Computed values

Q: What does r²SCAN give for In-doped monoclinic HfO2 (P21/c) with In on 18.8% of cation sites and charge-compensating vacancies on 4.69% of O sites (stress-free, one quasi-random Hf26In6O61 cell) (remark: not checked against measurements)?
A: The shortest cell edge in the pseudocubic setting is 5.161 Å, the bpc (apc ≤ bpc ≤ cpc) is 5.172 Å and the largest of the three pseudocubic cell lengths is 5.313 Å.

Q: What does r²SCAN on r²SCAN+rVV10 geometries give for the reaction Si-CH3 + HCl → Si-Cl + CH4 of one molecule with one Si-CH3 bond in amorphous porous organosilicate (SiCOH) with a 2:3 molar ratio of methyl groups to silicon (Si27C18O45H54 structural model) (at one 1.83 Å bond picked as typical, with the attacked Si bonded to 3 O and 1 C, and the leaving C to 3 H and 1 Si at angles of 110°, 110° and 112° to the bond) (remark: not checked against measurements; the glass is a bond-switching model)?
A: The insertion energy of the intact molecule from the gas phase to a site beside the bond in the empty glass is -0.21 eV.

Q: What does PBEsol ΔSCF on r²SCAN+rVV10 geometries give for a C atom (in a molecule with no bond to the surface; bonded to O and W; one of 6 alike) of intact adsorbed W(CO)6 on a-SiO2 (4.1 OH/nm²) (coverage 0.69 per nm²) (remark: its lab check passed, but had no case like this; one small patch, and a learned potential made the glass; the surface is metastable, as it has a lower form)?
A: The C 1s core-electron binding energy (CEBE) from the adsorbate-free substrate's vacuum level on a scale anchored to one measured line is 292.72 eV.

Q: What does HSE06 give for C at an interstitial site (C_i) in diamond cubic Si (charge +1, spin 1/2, about C2v symmetry)?
A: The sum of C atomic spin populations is 0.57 electrons and the sum of Si atomic spin populations is 0.43 electrons.

Task: estimate the optB88-vdW//rev-vdW-DF2 result for RuF* → Ru* + F* on Si-precovered Ru(0001) (15.7 Si/nm²) (1.02 nm² cell) (remark: this method puts whole depositions too far uphill; the layer is metastable).
Answer: reaction energy relative to isolated adsorbed species, without coadsorbate interactions -0.07 eV

Task: estimate the ωB97M-V//PBE0-D3(BJ) result for the gas-phase reaction SiH(NMe2)3 → Si(NMe2)3 + H.
Answer: BDE at 298 K 401.0 kJ/mol, Gibbs energy change on reaction at 298 K and 1 bar 362 kJ/mol, Gibbs energy change on reaction at 500 K and 1 bar 335 kJ/mol and Gibbs energy change on reaction at 700 K and 1 bar 308 kJ/mol

Task: estimate the scalar-relativistic MP2 result for the calcium–osmium neutral-atom pair in isolation (lowest electronic state found, head-on collision, by centre-of-mass energy) (remark: not checked against measurements).
Answer: classical turning point at 300 eV 0.844 Å

Q: What does PBEsol give for wurtzite GaN with Mg on 18.8% of the cation sites and compensating vacancies on 6.25% of the N sites (stress-free, one quasi-random Ga39Mg9N45 cell) (remark: not checked against measurements)?
A: The thickness coupling coefficient kt² is 2.8 %.

Task: estimate the r²SCAN result for Mn at the Σ13 (510)[001] symmetric tilt grain boundary in fcc Cu (substituting for Cu 3.5 Å from the boundary plane, one solute atom per 0.98 nm²) (remark: this method missed its lab check).
Answer: segregation energy relative to a substitutional site in bulk Cu (negative = favorable segregation) -0.02 eV

Q: What does r²SCAN+rVV10 give for polar orthorhombic (Pca21) HfO2 with Y on 12.5% of the cation sites and F on 6.25% of the anion sites (stress-free, one quasi-random Hf28Y4O60F4 cell, lowest unconstrained path found for polarization reversal in 32 formula units) (remark: not checked against measurements)?
A: The polarisation switching barrier is 58.4 meV per formula unit.

Task: estimate the rev-vdW-DF2 result for solid Ga2(C8H15N2)2(Me)4 (C8H15N2 has SMILES CC(C)(C)N=C1CCC[N-]1) (molecular crystal, space group P21/c, 4 formula units per primitive cell, hypothetical packing copied from the Al analogue).
Answer: ρ 1.390 g/cc and length of the crystallographic unique axis 17.907 Å

Task: estimate the HSE06-D3(BJ)//r²SCAN+rVV10 with a ωB97M-V cluster correction result for the etch step (*N)2(*NH)Si(OH) + HF(g) → (*N)2(*NH)SiF + H2O(g) (HF replacing OH, with a neighbouring group of the surface as the proton's relay) on β-Si3N4(0001) with 6.0 OH and 6.0 NH per nm² (1.50 nm² cell) (remark: not checked against measurements; the surface is metastable, as it has a lower form).
Answer: binding energy of the reactant to the surface (negative if bound) -0.52 eV, reaction energy ΔEr (free reactants → free products) -0.30 eV, energy of the adsorbed products relative to the separated reactants -0.79 eV and E_des of the gaseous product 0.49 eV

Task: estimate the optB88-vdW//r²SCAN+rVV10 result for aniline adsorbed on bare Pt(111) (1.07 nm² cell) (remark: not checked against measurements; its electronic state is in doubt).
Answer: molecular adsorption energy, E(surface + molecule) − E(surface) − E(molecule) -2.00 eV

Task: estimate the PBE0-D3(BJ)//ωB97X-D3(BJ) result for the gas-phase dissociative electron attachment e⁻ + CF3CH2OH → CF3CH2 + OH⁻ (parent molecule: 2,2,2-trifluoroethanol) (remark: not checked against measurements).
Answer: 0 K thermochemical limit for the reaction 2.33 eV

Q: What does r²SCAN give for an In atom (bonded to 6 O; to 5 O without the defect; 3.28 Å from the defect) at interstitial H (charge +1; as a hydroxyl; nearest metals Ga at 2.3 Å, In at 2.8 Å, In at 2.9 Å, In at 3.2 Å and In at 3.3 Å) in low-density non-crystalline InGaZnO4 (mass density 5.53 g/cm³) (remark: not checked against measurements; a learned potential made the glass; without the cell's charged background, about 0.2 eV higher per unit of positive charge; with the core hole its sign may differ)?
A: The ΔEB(In 1s, initial state) with respect to the pristine-film In average is 0.01 eV and the change in the atom's initial-state In 1s binding energy on introducing the defect is 0.07 eV.

Task: estimate the harmonic transition-state theory on RPBE//rev-vdW-DF2 result for the reaction CHCHCCH* → C2H2* + CHC* on Mo(110).
Answer: log10 k_fwd (s⁻¹) at 200 °C 8.4, log10 k_fwd (s⁻¹) at 300 °C 9.2, log10 k_fwd (s⁻¹) at 400 °C 9.8 and lg(k_rev/s⁻¹) at 300 °C, site-normalised, unit coverages 0.4

Q: What does ωB97M-V/SMD//B3LYP-D4 give for Si–Si bond cleavage by aqueous OH⁻ at the (100)-like SiH2-Si edge site of the H-terminated Si10 cage cluster (3 further explicit waters, etchant at 1 mol/L, associative path) (remark: this method missed its lab check; the change with temperature is unreliable)?
A: The ΔG‡(80 °C, largest rise from reactants or any earlier minimum) is 61.4 kJ/mol and the log10 of the pseudo-first-order Eyring rate constant per bond in s⁻¹ at 80 °C and 1 mol/L etchant is 3.8.

Task: estimate the r²SCAN+rVV10 result for tetragonal (P42/nmc) Hf0.5Zr0.5O2 with Sr on 3.12% of the cation sites and compensating vacancies on 1.56% of the O sites (clamped to the polar phase's (001) plane at -2% biaxial strain, in its own lowest orientation, one quasi-random Zr16Hf15SrO63 cell).
Answer: average AIM (Bader) charge of Sr 1.59 e, average AIM (Bader) charge of Hf 2.73 e, average AIM (Bader) charge of Zr 2.69 e and average AIM (Bader) charge of O -1.36 e

Task: estimate the r²SCAN result for polar orthorhombic (Pca21) Hf0.5Zr0.5O2 with Al on 6.25% of the cation sites and compensating vacancies on 1.56% of the O sites ((001) film at +1% biaxial strain, one quasi-random Hf15Zr15Al2O63 cell) (remark: not checked against measurements).
Answer: unit-cell dimension a 5.313 Å, cell length b 5.080 Å and c-axis lattice constant 5.038 Å

Task: estimate the r²SCAN ΔSCF on r²SCAN+rVV10 geometries result for a surface Ti atom (bonded to 7 Si, and to N of the adsorbate; 0.1 Å below the adsorbate-free surface's top heavy atom) beside intact adsorbed N2 on bare, unpassivated (001) surface of the C54 polymorph of TiSi2 (coverage 0.64 per nm²) (remark: its lab check passed, but had no case like this; the thin slab distorts; the surface is metastable, as it has a lower form; its calibration, in a metal, may not carry over; a bond of the surface opens).
Answer: Ti 2p3/2 core-level binding energy relative to EF (calibrated against one experimental peak) 453.71 eV

Task: estimate the r²SCAN result for polar orthorhombic (Pca21) ZrO2 with Er on 6.25% of the cation sites and compensating vacancies on 1.56% of the O sites ((001) film at 0% biaxial strain, one quasi-random Zr30Er2O63 cell) (remark: not checked against measurements).
Answer: unit-cell dimension a 5.294 Å, cell length b 5.086 Å and c-axis lattice constant 5.124 Å

Q: What does PBEsol give for layered hexagonal AlN alloyed with Gd (16.7% of the cation sublattice), flat layers imposed (clamped to the wurtzite phase's (0001) plane at -3% biaxial strain, one quasi-random Al40Gd8N48 cell) (remark: not checked against measurements)?
A: The unit-cell dimension a is 3.137 Å and the c-axis lattice constant is 5.723 Å.

Task: estimate the r²SCAN + T-matrix and Boltzmann transport result for B at an interstitial site (B_i) in β-SiC (charge +3, no free-carrier scattering, 1e20 defects/cm³, 300 K, relaxation-time approximation) (remark: this method missed its lab check on dopants that give free carriers; the defect's scattering is probably a little low; may not be converged in the phonon mesh).
Answer: upper cutoff frequency for 50% of the cumulative phonon thermal conductivity 3.8 THz and MFP below which phonons contribute 50% of the lattice thermal conductivity 1100 nm

Q: What does ωB97M-V//ωB97X-D3(BJ) give for the gas-phase dissociation ZnCl(OMe)⁺ → Zn(OMe) + Cl⁺ (remark: not checked against measurements)?
A: The ΔE_diss(0 K) is 7.75 eV.

Task: estimate the LDA on r²SCAN+rVV10 geometries result for a slab model of the orthorhombic Pca21 ZrO2 (011) surface (free-standing, 8 cation layers) (polar axis c, with 2 H2O taken up on each face per 38 Å² cell) (remark: the same calculation in r2SCAN+rVV10 missed its lab check; includes the effect of the field from its faces' net charge; it may have no barrier to the lower form; rough, as the bare film leaves this phase; only metastable).
Answer: [E(slab + n H2O) − E(bare slab) − n E(H2O)]/n -1.439 eV

Task: estimate the r²SCAN + T-matrix and Boltzmann transport result for Ta on Al's site in alpha-Al2O3 (R-3c) (charge +2, no free-carrier scattering, 1e20 defects/cm³) (remark: this method missed its lab check on dopants that give free carriers; the defect's scattering is probably a little low).
Answer: average defect scattering rate of 2 THz phonons from the force-constant difference alone 0.44 ns⁻¹, average defect scattering rate of 3 THz phonons from the force-constant difference alone 2.5 ns⁻¹, average defect scattering rate of 4 THz phonons from the force-constant difference alone 9.3 ns⁻¹, average defect scattering rate of 6 THz phonons from the force-constant difference alone 110 ns⁻¹, average defect scattering rate of 8 THz phonons from the force-constant difference alone 150 ns⁻¹ and average defect scattering rate of 12 THz phonons from the force-constant difference alone 170 ns⁻¹

Q: What does harmonic transition-state theory on RPBE//rev-vdW-DF2 give for the reaction Ti(C2H5)CpCl2* → TiCpCl2* + C2H5* on Al-terminated Al3Ti(110) (remark: the barrier may be far too high, as the path may not begin at the reactant's lowest pose)?
A: The lg(k_rev/s⁻¹) at 300 °C, site-normalised, unit coverages is -0.9.

Q: What does r²SCAN-D4//ωB97X-D3(BJ) give for the gas-phase ligand exchange NbF5 + AlH(CH3)2 → NbHF4 + Al(CH3)2F (remark: not checked against measurements)?
A: The heat of reaction ΔH at 298 K is -25.6 kJ/mol.

Q: What does ωB97M-V/SMD//B3LYP-D4 give for the second transition state for hydrolysis of the Ge–Si bond in the SiGe cluster model GeH2(OH)-SiH3 in water (3 further explicit waters, in pure water, direct path with no adduct; at this point: 2 H transfers)?
A: The intrinsic atomic orbital (IAO) charge on the Ge center is 1.18 e and the IAO charge q(Si) of the leaving atom is -0.16 e.

Task: estimate the r²SCAN+rVV10 result for SiH3(NiPr2) adsorbed on monolayer WSe2 (freestanding) (coverage 0.66 per nm², intact).
Answer: net Bader charge of the adsorbate -0.02 e and change in vacuum level on adsorption 0.23 eV

Task: estimate the HSE06 on r²SCAN geometries result for a Ga atom (neighbours O at 1.89, 1.89, 1.91 and 1.93 Å; nearest metal Ga at 3.03 Å; 4.75 Å from the defect) at an O vacancy (charge +1; the missing O was bonded to 2 Ga and 1 Zn; nearest metals Ga at 1.7 Å, Ga at 2.5 Å, Zn at 2.8 Å, Ga at 3.4 Å and Ga at 3.6 Å) in Ga-Zn-O in the amorphous phase (Ga:Zn at. ratio 5:1) (remark: a learned potential made the glass; it may ionize in a larger cell; this form is never the stable one in HSE06).
Answer: s-orbital spin population in the atom's PAW sphere 0.037 electrons, np↑ − np↓ within the atomic PAW sphere 0.031 electrons and atomic d spin population ρd within the PAW radius 0.013 electrons

Q: What does harmonic transition-state theory on rev-vdW-DF2 give for the Si-transfer step from adsorbed SiOH to the W(110) surface, SiOH* → OH* + Si* (remark: this method missed its lab check on barriers)?
A: The log10 k_fwd (s⁻¹) at 200 °C is 3.9, the log10 k_fwd (s⁻¹) at 300 °C is 5.3, the log10 k_fwd (s⁻¹) at 400 °C is 6.4 and the lg(k_rev/s⁻¹) at 300 °C, site-normalised, unit coverages is 4.7.